{"compound": "ZnO", "space_group": "F-43m", "system": "(110) surface, 4.9 Å film", "method": "DFT (PBE)", "mean distance to the nearest neighbour [Å]": 1.911, "distance between the film's outermost nuclei [Å]": 3.278, "shortest distance between two atoms [Å]": 1.872}
{"compound": "InBi", "system": "(100) film, about 7 Å thick, with As for the outermost Bi", "method": "DFT (PBE)", "mean distance to the nearest neighbour [Å]": 2.807, "height between the outermost atoms [Å]": 4.619, "distance from a replaced site to the nearest atom of the rest of the film [Å]": 2.737}
{"compound": "PtPdSe4", "space_group": "P2_1/c, #14", "system": "(001) slab, 8.9 Å slab", "method": "DFT (PBEsol)", "mean distance to the nearest neighbour [Å]": 2.383, "distance between the film's outermost nuclei [Å]": 7.755, "shortest distance between two atoms [Å]": 2.353}
{"compound": "PtNiSi2", "space_group": "Pmc2_1, #26", "system": "(110) slab, 9.0 Å slab", "method": "DFT (PBE)", "mean distance to the nearest neighbour [Å]": 2.319, "distance between the film's outermost nuclei [Å]": 7.729, "shortest distance between two atoms [Å]": 2.249}